r²SCAN+rVV10 predicts that the reaction Si3H8(g) + H* → SiH3* + Si2H6(g) (exchange with a surface group; the molecule's Si atom gives one of its own H atoms to the leaving group, and takes the surface's) at a surface Si atom at a step's edge on stepped Si(001)-2x1:H surface, SB steps, no rebonding at the edge (4.73 nm² surface cell) has a difference in zero-point energy between the transition state and the adsorbed state of -0.04 eV, a difference in zero-point energy between the transition state and the separated reactants of -0.01 eV, a zero-point energy correction to the adsorption energy before reaction of 0.03 eV and a ZPE(separated products) − ZPE(separated reactants) of 0.01 eV.